Sn₂HgO₂Cl₂ in C2/m
functional: DFT (r2SCAN)
calculated band gap: 2.12 eV

W3MoSe8 in P-6m2, Te substituting for Se (site 4 of 4), 1 in 24
functional: r2SCAN+D3(BJ)
substitution energy: 0.90 eV

Ag₃ZnIn₃ intermetallic in P6₃/mmc, (0001)-oriented surface, 8.9 Å slab
functional: DFT (PBEsol)
remark: doubtful
density of states within about 0.2 eV of the Fermi level: 0.334 states/eV per atom

La₃In₂Ga₂ intermetallic in C2/m, (010)-oriented surface, 6.2 Å slab
functional: DFT (r2SCAN)
mean distance to the nearest neighbour: 2.880 Å
distance between the film's outermost nuclei: 4.588 Å
shortest distance between two atoms: 2.563 Å

Na₂HSI in P2₁/m, neutral I vacancy defect, 40-atom host supercell
functional: TASK
largest spin moment on one atom: 0.006 μB

Ca₈Mg₂Rh intermetallic in C2/m, (001)-oriented surface, 13.4 Å slab
functional: r2SCAN+SOC
remark: doubtful: it includes the strain energy of another functional's geometry
surface energy: 0.53 J/m2

cesium yttrium cadmium bromide (CsYCdBr₆) in P312, neutral native Cs interstitial, 27-atom host supercell
functional: optPBE-vdW
net spin moment of the cell: 0.999 μB
largest spin moment on one atom: 0.320 μB

Heusler TiCo₂Al in Fm3̄m, Nb on the Al site, 1-in-8 replacement
functional: DFT (PBEsol)
density of states within about 0.4 eV of the Fermi level: 0.650 states/eV per atom
spin polarisation near the Fermi level: 31.69 %
net spin moment of the cell: 9.698 μB
largest spin moment on one atom: 0.700 μB

GaSn₇Si₆Ge₁₀ in P1, middle pair
functional: hybrid DFT (HSE06)
remark: doubtful
density of states within about 0.4 eV of the Fermi level: 0.096 states/eV per atom

Sr₄Pd₂Au intermetallic in R3̄m
functional: DFT (r2SCAN)
density of states within about 0.4 eV of the Fermi level: 0.542 states/eV per atom

WFePt₂ intermetallic in P4/mmm, (110)-oriented surface, 3.8 Å slab
functional: hybrid DFT (HSE06)
remark: doubtful: the run may have ended in a false, metastable or unconverged electronic or spin state
density of states within about 0.2 eV of the Fermi level: 0.562 states/eV per atom
spin polarisation near the Fermi level: -37.46 %
largest spin moment on one atom: 3.463 μB

scandium hafnium silicide (ScHf₂Si₂) in P4/mbm, (100)-oriented surface, 14.0 Å slab
functional: DFT (r2SCAN)
mean distance to the nearest neighbour: 2.607 Å
distance between the film's outermost nuclei: 12.63 Å
shortest distance between two atoms: 2.380 Å

AgAlGeSe₄ in I4̄, Br on the Se site, 1-in-20 replacement
functional: DFT (PBEsol)
calculated gap between filled and empty levels: 0.102 eV

Nb₄W₂Mo₃ intermetallic in P3̄m1, (112̄0)-oriented surface, 4.5 Å slab
functional: HISS
work function: 4.54 eV

Cd2SnGeP4 in I-4
functional: MS0
hole mass (harmonic mean over directions): 0.203 m_e

NaMoO₃F(010) in P2₁/m, 7.4 Å slab
functional: PET-MAD-S 1.6 (machine-learned potential)
surface energy: 0.39 J/m2

Ti2Nb2CN3 in P4/mmm, (110) surface, 8.6 Å film
functional: DFT (r2SCAN)
surface energy: 1.45 J/m2

Sc₂S₂BrI, neutral I vacancy defect in a sheet, 36-atom host supercell
functional: DFT (r2SCAN)
height between the outermost atoms: 6.054 Å
mean outward shift of the defect site's first shell of neighbours: 0.308 Å
largest shift of a host atom: 0.309 Å

SbAsO3, neutral Sb vacancy in a sheet, 30-atom cell
functional: MGGAC
remark: doubtful
ionization energy: 7.10 eV

Sb2TeSeBr2 in Pm
functional: HSE06+D3
calculated band gap: 1.32 eV

Fe4CoPd2Ni in P4/mmm, neutral Co vacancy, 32-atom cell
functional: DFT (PBEsol)
density of states within about 0.4 eV of the Fermi level: 0.888 states/eV per atom
spin polarisation near the Fermi level: -44.95 %
net spin moment of the cell: 53.82 μB
largest spin moment on one atom: 2.828 μB

HfSc₅Au₈ intermetallic in Cmmm
functional: DFT (PBEsol)
volume: 18.8 Å³/atom

PuGa₃ intermetallic in P6₃/mmc, Al on the Ga site, 1-in-18 replacement
functional: hybrid DFT (HSE06)
remark: not the ground state; doubtful: it includes the strain energy of another functional's geometry
substitution energy: -0.15 eV

AgIn in P21/m, (100) surface, 9.7 Å film
functional: DFT (LDA)
remark: doubtful
density of states within about 0.2 eV of the Fermi level: 0.340 states/eV per atom